First-principles data

Q: What does LDA on r2SCAN+rVV10 geometries give for an unsupported (100) nanosheet comprising 6 cationic layers of orthorhombic Pca21-Hf0.5Zr0.5O2 (polar axis c, Hf and Zr in alternate planes, 1×2 cell, bare, doped with 1 Si for Hf per 51 Å² cell, dopants in the second cation layer at the face with the lower vacuum level before doping) (remark: the same calculation in r2SCAN+rVV10 missed its lab check; the doped film is only metastable; includes the doped film's leaving its phase with the dopants in the middle)?
A: The energy of segregation from the middle of the slab (negative if exothermic) is 0.130 eV per Si.